Calculated properties

1. shorted metal-ferroelectric-metal structure of Pca2_1 Hf0.5Zr0.5O2(001) with O-terminated IrO2(100) as top and bottom electrodes, 8 cation planes thick, ordered alloy, rutile IrO2 strained to fit the film, abrupt single-domain model, polarization counted from cubic fluorite, with 1/2 N added for each outermost cation at its top interface, polarized away from the top interface, at the interface that the polarization points away from: r2SCAN+rVV10 (remark: not checked against measurements; an electrode reconstructed; the film reconstructed here) furthest extent of the film's oxygen beyond its last cation layer towards the electrode 1.34 Å
2. short-circuited W(110)/HfO2(001)/W(110) capacitor with a polar Pca2_1 film, 8 cation planes thick, bcc W strained to fit the film, abrupt single-domain model, polarization counted from cubic fluorite, with 1/2 N added for each outermost cation at its top interface, polarized toward the top interface, at the interface that the polarization points toward: r2SCAN+rVV10 (remark: not checked against measurements) furthest extent of the film's oxygen beyond its last cation layer towards the electrode 0.90 Å